According to hybrid DFT (HSE06), a defect pair of an O interstitial and a Hf-for-Ga substitution in β-Ga2O3 (charge 0, spin 1/2, on the Ga site with 6 O at a mean 2.00 Å, about C1 symmetry, nucleus: Ga with 5 O at 1.86 to 2.00 Å, 2.0 Å from the atom with the most spin) (remark: this charge is never the stable one) has an e²qQ/h for ⁶⁹Ga of 21.3 MHz, a nuclear quadrupole coupling asymmetry η of 0.37, a local spin population from Voronoi analysis of -0.010 electrons, an atomic s spin population ρ_s (PAW sphere) of -0.005 electrons, a local p-channel spin population (PAW-sphere projection) of -0.008 electrons and a d-orbital spin population in the atom's PAW sphere of 0.001 electrons.
At the hybrid DFT (HSE06) level, a defect pair of a Sc-for-Ga substitution and a Ca-for-Ga substitution in wurtzite GaN (#186) (charge +1, spin 1, about Cs symmetry, nucleus: Ga with 4 N at 1.91 to 1.99 Å, 1.99 Å from the atom with the most spin, mean of 2 alike) shows an e²qQ/h for ⁶⁹Ga of 26.1 MHz, a nuclear quadrupole coupling asymmetry η of 0.59, a local spin population from Voronoi analysis of -0.005 electrons, an atomic s spin population ρ_s (PAW sphere) of -0.005 electrons, a local p-channel spin population (PAW-sphere projection) of -0.010 electrons and a d-orbital spin population in the atom's PAW sphere of 0.008 electrons.